rhombohedral rhenium hexafluoride (ReF6) (space group R-3), at 1 GPa
functional: DFT-LDA
near-Fermi-level density of states (DOS, window half-width ≈ 0.2 eV): 0.964 states/eV per atom
spin polarisation of the electronic states near the Fermi level: 95.73 %
maximum spin magnetic moment on a single atom: 0.684 Bohr magnetons

cubic Fe2Al3Si (space group Fd-3m)
functional: DFT-LDA
remark: doubtful: it includes the strain energy of another functional's geometry
formation energy per atom: -0.53 eV atom⁻¹